First-principles data

r2SCAN+rVV10 on rev-vdW-DF2 geometries run on clean Ta(110), ordered monolayer of the thiol C2H6S (R-SH → RS* + ½ H2, R = ethyl), 2-molecule cell, 5.21 molecules/nm² (remark: this kind of calculation missed its lab check; such changes were mostly too negative) finished: work function shift ΔΦ on coating = -2.70 eV
rev-vdW-DF2 run on TiO₂(101) (anatase, clean surface), ordered monolayer of the phosphonic acid C4H11O3P (R-PO(OH)2 → RPO3H* + H*, R = butyl, H* on a surface anion), 1-molecule cell, 2.58 molecules/nm² (remark: this kind of calculation missed its lab check; such changes were mostly too negative) finished: work function shift ΔΦ on coating (vacuum-level step, excluding band bending) = -1.33 eV
rev-vdW-DF2 run on bare m-WO₃(001) surface, ordered monolayer of the phosphonic acid C2H7O3P (R-PO(OH)2 → RPO3H* + H*, R = ethyl, H* on a surface anion), 1-molecule cell, 1.84 molecules/nm² (remark: this kind of calculation missed its lab check; such changes were mostly too negative; protons moved, so the layer isn't quite the equation's product) finished: work function shift ΔΦ on coating (vacuum-level step, excluding band bending) = -1.17 eV
rev-vdW-DF2 run on unmodified TiN (100) surface, ordered monolayer of the carboxylic acid C5H10O2 (R-COOH → RCOO* + ½ H2, R = butyl), 2-molecule cell, 4.48 molecules/nm² (remark: this kind of calculation missed its lab check; such changes were mostly too negative) finished: work function shift ΔΦ on coating = 0.09 eV
r2SCAN+rVV10 on rev-vdW-DF2 geometries run on clean Ag(111), ordered monolayer of the carboxylic acid C9H18O2 (R-COOH → RCOO* + ½ H2, R = octyl), 1-molecule cell, 4.63 molecules/nm² (remark: this kind of calculation missed its lab check; such changes were mostly too negative) finished: work function shift ΔΦ on coating = -0.41 eV
optB88-vdW on rev-vdW-DF2 geometries run on clean Mo(110), ordered monolayer of the alkyne C10H18 (R-C≡CH → RCC* + ½ H2, R = octyl), 1-molecule cell, 4.77 molecules/nm² (remark: this kind of calculation missed its lab check; such changes were mostly too negative; noisy by about 0.05 eV) finished: work function shift ΔΦ on coating = -0.87 eV
rev-vdW-DF2 run on bare monoclinic ZrO2(-111), ordered monolayer of the phosphonic acid C18H39O3P (R-PO(OH)2 → RPO3H* + H*, R = octadecyl, H* on a surface anion), 4.51 molecules per nm², 2 per cell (remark: this kind of calculation missed its lab check; such changes were mostly too negative; a proton has passed between the heads, so the equation gives their average form) finished: work function shift ΔΦ on coating (vacuum-level step, excluding band bending) = -1.05 eV
BEEF-vdW on rev-vdW-DF2 geometries run on clean Co(0001), ordered monolayer of the amine C18H39N (R-NH2 → RNH2*, R = octadecyl), 2-molecule cell, 5.44 molecules/nm² (remark: this kind of calculation missed its lab check; such changes were mostly too negative) finished: work function shift ΔΦ on coating = -3.15 eV